Calculated properties

crystal & symmetry & system & functional & remark & result \\
\hline
MgCd₂SeTe₂ & Cm & -1.5% [010] uniaxial strain & PBE & doubtful: the cell isn't fully relaxed & E_strain 1.012 meV per atom; stress along the uniaxial loading direction (positive for tension) -0.624 GPa \\
In3GaTe4 & I422 & +4.5% biaxial strain in the (001) plane, other dimensions held & PET-MAD-S 1.6 (machine-learned potential) & - & E_strain 17.73 meV per atom; mean in-plane stress (negative in compression) 1.791 GPa \\
antifluorite dimagnesium plumbide & - & +1% [110] uniaxial strain & r²SCAN+D3(BJ) & - & E_strain 0.617 meV per atom; stress along the uniaxial loading direction (positive for tension) 0.716 GPa \\
CdI2-type nickel(IV) oxide & - & (0001) plane strained biaxially by +0.5% & PET-MAD-S 1.6+D3(BJ) (machine-learned potential) & - & E_strain 0.725 meV per atom; mean in-plane stress (negative in compression) 2.216 GPa \\
SnSiO4 & Cmmm & +5.4% shear strain between [100] and [001] & CHGNet 0.3.0 (machine-learned potential) & - & E_strain 12.71 meV per atom; tangential stress 7.665 GPa \\
ordered HgSe₀.₅Te₀.₅ & P3m1 & +1.2% [112̄0] uniaxial strain & LDA & - & E_strain 0.487 meV per atom; stress along the uniaxial loading direction (positive for tension) 0.441 GPa \\
Al4P3As & Amm2 & +1.2% uniaxial strain along [010] & PET-OMAD-S+D3(BJ) (machine-learned potential) & - & E_strain 0.907 meV per atom; stress along the uniaxial loading direction (positive for tension) 1.235 GPa \\
Sc₂InAl₂N₅ & I4/mmm & +1% [001] uniaxial strain & MACE-MPA-0+D3(BJ) (machine-learned potential) & - & E_strain 1.028 meV per atom; stress along the uniaxial loading direction (positive for tension) 3.020 GPa \\
ZrTiS2Se2 & - & sheet, +1% uniaxial strain in its plane, at right angles to a shortest lattice vector & GFN1-xTB (tight binding) & - & E_strain 0.525 meV per atom; in-plane uniaxial stress (+ tensile, − compressive) 0.437 N/m \\
ordered Cd₀.₇₅Hg₀.₂₅Te & Cm & (010) plane strained biaxially by -1% & PET-OMAD-S (machine-learned potential) & - & E_strain 1.186 meV per atom; mean in-plane stress (negative in compression) -0.552 GPa \\
Pt₂PdNiSi₄ & Pm & +3.6% [100]/[010] shear strain & PET-OMat-S (machine-learned potential) & - & E_strain 3.496 meV per atom; tangential stress 2.143 GPa \\
ordered Mg₀.₂Hg₀.₈S & I4̄ & -1.5% [110] uniaxial strain & PET-MAD-S 1.6+D3(BJ) (machine-learned potential) & - & E_strain 0.545 meV per atom; stress along the uniaxial loading direction (positive for tension) -0.416 GPa \\
In₂Al₄AsPSb₄ & P3m1 & +2.25% [11̄00]/[112̄0] shear strain & RPBE & doubtful: it includes the strain energy of another functional's geometry & E_strain 1.023 meV per atom \\
Pt₃Zn₃Sn₂ & P6̄m2 & (0001) plane strained biaxially by +3% & PET-OMat-S (machine-learned potential) & - & E_strain 2.408 meV per atom; mean in-plane stress (negative in compression) 0.515 GPa \\
orthorhombic CaTiO3 & Pnma & +1% uniaxial strain along [001], other dimensions held & PET-MAD-S 1.6 (machine-learned potential) & - & E_strain 1.097 meV per atom; stress along the uniaxial loading direction (positive for tension) 3.102 GPa \\
NiAs-type SnCu & P63/mmc & -4.5% uniaxial strain along [0001] & PBE & doubtful & E_strain 17.44 meV per atom \\
V₅CN₄ & R3̄m & +2% biaxial strain in (112̄0), no Poisson relaxation & PET-OMAD-S (machine-learned potential) & - & E_strain 13.94 meV per atom; mean in-plane stress (negative in compression) 12.46 GPa \\
SrAgBi & P63/mmc & +3.38% shear strain between [11-20] and [0001] & PET-MAD-S 1.6 (machine-learned potential) & - & E_strain 2.323 meV per atom; tangential stress 0.719 GPa \\
GaAlAsSb & R3m & +3% biaxial strain in (0001), no Poisson relaxation & PBE+D3(BJ) & doubtful: it includes the strain energy of another functional's geometry & E_strain 11.69 meV per atom \\
rhombohedral Cr2Se3 & R-3 & +1.2% biaxial strain in the (0001) plane & SevenNet-l3i5 (machine-learned potential) & - & E_strain 1.899 meV per atom; mean in-plane stress (negative in compression) 1.232 GPa \\
Ga2SbAs & P3m1 & +3% biaxial strain in the (0001) plane & PET-MAD-S 1.6 (machine-learned potential) & - & E_strain 17.46 meV per atom; mean in-plane stress (negative in compression) 3.466 GPa \\
CsCaI2Br & Pmmm & -2% biaxial strain in the (001) plane & LDA & - & E_strain 5.293 meV per atom; mean in-plane stress (negative in compression) -1.166 GPa \\
GeSiN₂O & Cm & -1.5% biaxial strain in (001), no Poisson relaxation & PBE & - & E_strain 5.430 meV per atom; mean in-plane stress (negative in compression) -4.471 GPa \\
NaMgAs & P4/nmm & (001) plane strained biaxially by -1.2% & PBE & - & E_strain 1.770 meV per atom; mean in-plane stress (negative in compression) -0.907 GPa \\